Simulation summary

Formula & Space group & System & Method & Computed band gap [eV] \\
\hline
Cs2Mg2Zn6As3P3 & C2 & C2-type order, 73% pairs of dissimilar atoms & HSE & 1.2 \\